* MoNbSe4 (P-6m2), substitutional tungsten impurity at the molybdenum site, 1 out of 4: PBE+D3(BJ) cell length a 3.349 Å, c-axis lattice parameter 12.61 Å, doped-site bond distance d_avg, averaged over the 6 nearest neighbours 2.543 Å, change in average atomic volume 0.134 %
* S2W, substitutional phosphorus impurity at the sulfur site in a sheet, 1 out of 24: GGA-PBE cell length a 3.194 Å, geometric thickness (center to center of the outermost atoms) 3.192 Å, doped-site bond distance d_avg, averaged over the 3 nearest neighbours 2.445 Å, relative change in area per atom 0.493 %
* PbSSeSn (R3m), (11-20) slab, t_film = 4.2 Å: rev-vdW-DF2 (remark: doubtful: it includes the strain energy of another functional's geometry) surface energy per unit area 0.32 J m-2
* 4H-Ge (P63/mmc), (0001) slab, H-capped slab of thickness 13.3 Å: HSEsol theoretical bandgap 0.71 eV
* Bi2GeSe2Te2 (R3m), substitutional arsenic impurity at the selenium site (next to 6 Bi), 1 out of 8: rev-vdW-DF2 cell length a 4.215 Å, c-axis lattice parameter 40.20 Å, doped-site bond distance d_avg, averaged over the 6 nearest neighbours 3.026 Å, change in average atomic volume -1.300 %
* GeSi (R-3m), substitutional antimony impurity at the germanium site, 1 out of 14: GGA-PBEsol cell length a 3.945 Å, c-axis lattice parameter 19.36 Å, doped-site bond distance d_avg, averaged over the 4 nearest neighbours 2.600 Å, change in average atomic volume 1.394 %
* MnP-type NiSi, (100) slab, t_film = 10.3 Å: optB88-vdW work function Φ 4.79 eV [lab value: NiSi (Pnma): work function = 4.84 eV (approximate value)]
* NiAgCu2 (P21/m): GGA-PBEsol formation energy 0.15 eV per atom
* HfN3Zr2 (I4/mmm), (001) slab, t_film = 6.9 Å: r²SCAN density of states N(E) averaged over approximately EF ± 0.2 eV 0.343 states/eV per atom
* HfZrAl (Ima2): MACE-MPA-0 (machine-learned potential) GH 32.71 GPa, Hill-averaged Young's modulus 89.02 GPa
* CrO4Ta (Cmmm), (010) slab, t_film = 13.1 Å: GGA-PBEsol mean NN distance 1.940 Å, vertical distance between the film's topmost and bottommost nuclei 12.42 Å, shortest nearest-neighbor distance 1.890 Å
* Ag2Si2Sr (I4/mmm), substitutional germanium impurity at the silicon site, 1 out of 10: PET-OMAD-S (machine-learned potential) substitution energy -0.07 eV
* MoPt2-type Ni2V, (010) slab, t_film = 8.8 Å: r²SCAN density of states N(E) averaged over approximately EF ± 0.2 eV 1.179 states/eV per atom
* AsGa3Sb2 (P3m1), (11-20) slab, t_film = 8.5 Å: GGA-PBEsol mean NN distance 2.546 Å, vertical distance between the film's topmost and bottommost nuclei 7.151 Å, shortest nearest-neighbor distance 2.440 Å
* Ru2TaTi (P4/mmm), (110) slab, t_film = 6.5 Å: PET-OMat-S (machine-learned potential) surface energy per unit area 2.28 J m-2
* C2K2Pd (P-3m1), (11-20) slab, t_film = 7.8 Å: PET-OMat-S (machine-learned potential) surface energy per unit area 0.32 J m-2
* Cu (Fm-3m), (001) surface, 14.3 Å film: GGA-PBEsol mean NN distance 2.512 Å, vertical distance between the film's topmost and bottommost nuclei 12.45 Å, shortest nearest-neighbor distance 2.494 Å
* Rb2PtI6 (Fm-3m), (111) surface, 19.3 Å film: HSE06@PBE ionisation energy 6.04 eV
* MoNb2S8W (Cm), 2D sheet, 2 ML: vdW-DF2 density of states N(E) averaged over approximately EF ± 0.2 eV 0.508 states/eV per atom
* AlH3S3 (P212121): revPBE+D3(BJ) theoretical largest eigenvalue gap in the neighborhood of the Fermi level 2.833 eV, theoretical energy of the lowest unoccupied state relative to the highest occupied state 2.833 eV
* t-O2Zr, (100) slab, t_film = 10.8 Å: HSE06@PBE theoretical lowest direct bandgap 5.520 eV [lab value: O2Zr (tetragonal, P42/nmc): smallest direct gap = 5.87 eV (film, nanostructure, 5 nm layers in Al2O3 nanolaminate, Al2O3 absorption subtracted, optical transmission and reflection)]
* BaFe2LaO6 (Fm-3m): LDA theoretical bandgap 0.00 eV
* Sb2Ti3W3 (R32), neutral vacant tungsten site, relative to the pure elements, supercell of 32 atoms: GGA-PBEsol formation energy E_f 1.58 eV
* Mo3Se2Te6W (Pm), neutral tellurium on the selenium site (next to 1 Mo and 2 W), cell size N_atoms = 24: LDA theoretical largest eigenvalue gap in the neighborhood of the Fermi level 0.737 eV, theoretical energy of the lowest unoccupied state relative to the highest occupied state 0.737 eV
* B1 PbTe: WC theoretical largest eigenvalue gap in the neighborhood of the Fermi level 0.600 eV, theoretical energy of the lowest unoccupied state relative to the highest occupied state 0.600 eV [lab value: band gap = 0.31 eV (cubic, 298 K)]
* C3Hf2W2 (R-3m), substitutional phosphorus impurity at the carbon site (next to 3 Hf and 3 W), 1 out of 12: GGA-PBE cell length a 3.208 Å, c-axis lattice parameter 31.09 Å, doped-site bond distance d_avg, averaged over the 6 nearest neighbours 2.414 Å, change in average atomic volume 3.167 %
* AlAs, neutral aluminum on the arsenic site, cell size N_atoms = 54: r2SCAN0 theoretical energy of the lowest unoccupied state relative to the highest occupied state 1.057 eV, largest local magnetic moment (spin contribution) 0.187 μB
* AlNi (P213), (001) slab, t_film = 11.6 Å: PET-OMat-S (machine-learned potential) surface energy per unit area 1.87 J m-2
* rock-salt CdS, substitutional phosphorus impurity at the sulfur site, 1 out of 16: PET-OMat-S (machine-learned potential) substitution energy 1.92 eV
* rutile-type O2Ru, (100) slab, t_film = 11.2 Å: GGA-PBE density of states N(E) averaged over approximately EF ± 0.2 eV 0.582 states/eV per atom
* H2Mg2O3 (P-3m1), 2D sheet, 2 ML: HSE06@PBE theoretical lowest direct bandgap 4.310 eV
* IrO4Ti (Cmmm): GGA-PBEsol formation energy -1.96 eV per atom